First-principles data

Crystal	System	Method	Remark	Result
H-covered 4H-SiC(000-1) surface with steps one bilayer high	reaction AlCH3(g) + H* → AlH(CH3)* (insertion in a surface bond) at a surface Si atom at a step's edge, surface cell area 2.62 nm²	transition-state theory on HSE06-D3(BJ)//r2SCAN+rVV10	not checked against measurements	log rate (base 10, s⁻¹ per free site) with the gas at 1 Torr as the initial state, at 1100 °C 0.1; log rate (base 10, s⁻¹ per free site) with the gas at 1 Torr as the initial state, at 1350 °C 0.6; log rate (base 10, s⁻¹ per free site) with the gas at 1 Torr as the initial state, at 1600 °C 0.9; log10 k<sub>ads</sub>→TS (k in s⁻¹) at 1100 °C 7.4; log10 k<sub>ads</sub>→TS (k in s⁻¹) at 1350 °C 8.1; log10 k<sub>ads</sub>→TS (k in s⁻¹) at 1600 °C 8.7
H-covered Ge(110) surface, apart from the reacting sites	reaction H2O(g) → OH* + H* (dissociative adsorption) at two bonded surface atoms (bare Ge and bare Ge), surface cell area 1.36 nm²	transition-state theory on RPBE//r2SCAN+rVV10	r2SCAN+rVV10 missed its lab check on barriers	log rate (base 10, s⁻¹ per free site) with the gas at 1 Torr as the initial state, at 300 °C -6.2; log rate (base 10, s⁻¹ per free site) with the gas at 1 Torr as the initial state, at 400 °C -4.9; log rate (base 10, s⁻¹ per free site) with the gas at 1 Torr as the initial state, at 500 °C -4.0
α-cristobalite SiO<sub>2</sub>(101) with 4.9 Q3 silanols (single Si-OH) per nm²	reaction O-Hf(MeCp)2(OMe)* + H2O → O-Hf(MeCp)2(OH)* + MeOH (co-reactant's ligand exchange; following O-H* + Hf(MeCp)2Me(OMe) → O-Hf(MeCp)2(OMe)* + CH4; the grafted Hf is bonded to one O of the surface), surface cell area 1.63 nm²	transition-state theory on r2SCAN+rVV10	this method missed its lab check on barriers; a higher saddle may lie on the way	log rate (base 10, s⁻¹ per free site) with the gas at 1 Torr as the initial state, at 100 °C -6.6; log rate (base 10, s⁻¹ per free site) with the gas at 1 Torr as the initial state, at 200 °C -5.0; log rate (base 10, s⁻¹ per free site) with the gas at 1 Torr as the initial state, at 300 °C -3.9; log rate (base 10, s⁻¹ per free site) with the gas at 1 Torr as the initial state, at 400 °C -3.2; log10 k<sub>ads</sub>→TS (k in s⁻¹) at 100 °C -5.0; log10 k<sub>ads</sub>→TS (k in s⁻¹) at 200 °C -1.5
bare α-Al2O3(0001)	reaction H2 → H* + H* (dissociative adsorption), 1.37 nm² cell	transition-state theory on r2SCAN+rVV10	this method missed its lab check on barriers	log rate (base 10, s⁻¹ per free site) with the gas at 1 Torr as the initial state, at 100 °C -3.7; log rate (base 10, s⁻¹ per free site) with the gas at 1 Torr as the initial state, at 200 °C -2.2; log rate (base 10, s⁻¹ per free site) with the gas at 1 Torr as the initial state, at 300 °C -1.2; log rate (base 10, s⁻¹ per free site) with the gas at 1 Torr as the initial state, at 400 °C -0.5; log10 k<sub>ads</sub>→TS (k in s⁻¹) at 100 °C 2.3